Simulation summary

[r²SCAN+rVV10] Ti2Sn (P63/mmc, no. 194) (remark: the magnetic order is undecided): magnetisation = 0.01 T, size of the spin polarisation at Fermi level = 3 %
[r²SCAN+U] MgMnF6 (R-3, no. 148) (remark: the magnetic order is undecided): magnetisation = 0.37 T, lead of parallel spins over the best other order = 0.0 meV per magnetic atom
[r²SCAN+U] Mn7(PO4)6 (P-1) (remark: the magnetic order is undecided): magnetisation = 0.00 T
[r²SCAN+U] Sr2CuWO6 (I4/m): magnetisation = 0.00 T, lead of parallel spins over the best other order = -16 meV per magnetic atom